formula  symmetry  theory  result
HfNiP  Pnma  r2SCAN meta-GGA  shortest Ni–P distance 2.28 Å; shortest Hf–P distance 2.65 Å
bismuth zinc oxyborate (Bi₂ZnB₂O₇)  Pba2  r2SCAN meta-GGA  shortest B–O distance 1.35 Å; shortest Zn–O distance 1.93 Å; shortest Bi–O distance 2.15 Å
AuInTe2  I-42m  r²SCAN+rVV10  shortest Au–Te distance 2.58 Å; shortest In–Te distance 2.85 Å
cobalt phosphoselenide (CoPSe)  Pbca  r2SCAN meta-GGA  shortest Co–P distance 2.21 Å; shortest P–Se distance 2.33 Å
HZO (HfZrO₄)  P4/nbm  r2SCAN meta-GGA  shortest Zr–O distance 2.05 Å; shortest Hf–O distance 2.20 Å
Al₄S₇Sn  Pc  r2SCAN meta-GGA  shortest Al–S distance 2.20 Å; shortest Sn–S distance 2.65 Å
cerium fluorosulfide (CeSF)  P4/nmm  r2SCAN meta-GGA  shortest Ce–F distance 2.56 Å; shortest Ce–S distance 2.92 Å
manganese phosphorus triselenide (MnPSe₃)  R3̄  r²SCAN+rVV10  shortest P–Se distance 2.19 Å; shortest Mn–Se distance 2.71 Å
Hf₃O₈Zr  P1  r2SCAN meta-GGA  shortest Hf–O distance 2.03 Å; shortest Zr–O distance 2.04 Å
CdCON₂H₄Cl₂  P1̄  r²SCAN+rVV10  shortest N–H distance 1.01 Å; shortest C–O distance 1.27 Å; shortest Cd–O distance 2.24 Å; shortest H–Cl distance 2.36 Å
PtIn2  Fm-3m  r2SCAN meta-GGA  shortest Pt–In distance 2.77 Å
PTi₂  P6̄2m  r2SCAN meta-GGA  shortest Ti–P distance 2.42 Å
KLaTe₂  R3̄m  r²SCAN+rVV10  shortest La–Te distance 3.24 Å; shortest K–Te distance 3.52 Å
β-gold monoselenide  -  r²SCAN+rVV10  shortest Au–Se distance 2.43 Å
Ba₃LaO₆Rh  R3̄c  r2SCAN meta-GGA  shortest Rh–O distance 2.12 Å; shortest La–O distance 2.41 Å; shortest Ba–O distance 2.74 Å
Sr2CrWO6  I4/mmm  r²SCAN+U  shortest W–O distance 1.90 Å; shortest Cr–O distance 1.96 Å; shortest Sr–O distance 2.77 Å
silver(I) phosphate (Ag₃PO₄)  C2/c  r2SCAN meta-GGA  shortest P–O distance 1.55 Å; shortest Ag–O distance 2.19 Å
CdI2-type manganese diiodide  -  r²SCAN+U+rVV10  shortest Mn–I distance 2.92 Å
AlH₆Nd  R3̄m  r2SCAN meta-GGA  shortest Al–H distance 1.72 Å; shortest Nd–H distance 2.38 Å
O₄Y₂Zn  C2/m  r2SCAN meta-GGA  shortest Zn–O distance 1.83 Å; shortest Y–O distance 2.22 Å
Ba₂O₂₁Ta₆Te₂  C2/m  r2SCAN meta-GGA  shortest Ta–O distance 1.86 Å; shortest Te–O distance 1.88 Å; shortest Ba–O distance 2.78 Å
Y3MnAlS7  P63  r2SCAN meta-GGA  shortest Al–S distance 2.23 Å; shortest Mn–S distance 2.50 Å; shortest Y–S distance 2.75 Å
Zr6O11  Pmm2  r2SCAN meta-GGA  shortest Zr–O distance 2.04 Å
Sr2MgMoO6  I4/m  r2SCAN meta-GGA  shortest Mo–O distance 1.91 Å; shortest Mg–O distance 2.06 Å; shortest Sr–O distance 2.61 Å